DFT results

We ran PET-OMat-S (machine-learned potential) on TiTaCo4Ir2 (Pmm2, #25) (remark: without LO-TO splitting) and found that its maximum zone-center phonon frequency (no LO-TO splitting) is 266 1/cm. We ran PET-OMat-S (machine-learned potential) on La4Ag2CdGa (R-3m) (remark: without LO-TO splitting) and found that its maximum zone-center phonon frequency (no LO-TO splitting) is 122 1/cm. When Fe2PtPd (Pmmm, #47) is calculated with EAM (force field) (remark: without LO-TO splitting), the maximum zone-center phonon frequency (no LO-TO splitting) is 244 1/cm. We ran PBEsol on RbZnCrF6 (P312, #149) (remark: without LO-TO splitting) and found that its maximum zone-center phonon frequency (no LO-TO splitting) is 527 1/cm. When C32H34N2O2S2 (P-1, #2) is calculated with HSE06+D3(BJ) (remark: doubtful: the cell isn't fully relaxed; without LO-TO splitting), the maximum zone-center phonon frequency (no LO-TO splitting) is 3238 1/cm. When NaRuBi2O6 (R3, #146) is calculated with SevenNet-l3i5 (machine-learned potential) (remark: without LO-TO splitting), the maximum zone-center phonon frequency (no LO-TO splitting) is 549 1/cm. We ran PET-OMat-S (machine-learned potential) on TiPtNi2Ge2 (P4mm, #99) (remark: without LO-TO splitting) and found that its maximum zone-center phonon frequency (no LO-TO splitting) is 293 1/cm. We ran rVV10 on C22H24Se4 (P-1) (remark: doubtful: the cell isn't fully relaxed; without LO-TO splitting) and found that its maximum zone-center phonon frequency (no LO-TO splitting) is 3117 1/cm.